compound, symmetry, case, theory, calculated band-gap energy [eV]
indium manganese zinc fluoride In2MnZnF6, Fm-3m, -, HSEsol, 3.6
RhIn3, Pnma, -, DFT-HSE06, 0.0
lanthanum rhodium hydride LaRhH6, R-3m, -, DFT-r2SCAN, 2.3
rhombohedral BiFeO3, R3c, shear strain of +3.6% between the [1-100] and [11-20] directions, r2SCAN0, 4.8